gas-phase dissociative electron attachment e⁻ + HfCp2F → HfCpF + Cp⁻; B2GP-PLYP-D3(BJ)//ωB97X-D3(BJ) (remark: not checked against measurements); thermochemical threshold at 0 K: 2.83 eV
gas-phase dissociative electron attachment e⁻ + GeMe3(CH2Ph) → GeMe3 + CH2Ph⁻; r2SCAN-D4//ωB97X-D3(BJ) (remark: not checked against measurements); thermochemical threshold at 0 K: 1.89 eV
the gas-phase dissociative ionization e⁻ + TeBr(NH2) → TeBr⁺ + NH2 + 2 e⁻; B2GP-PLYP-D3(BJ)//ωB97X-D3(BJ) (remark: not checked against measurements); thermochemical threshold at 0 K: 10.88 eV
gas-phase CH₂FCF₂⁺ production via e⁻ + CHF₂CF₂CH₂F → CH₂FCF₂⁺ + CHF₂ + 2e⁻, parent molecule: 1,1,2,2,3-pentafluoropropane; r2SCAN-D4//ωB97X-D3(BJ); thermochemical threshold at 0 K: 11.92 eV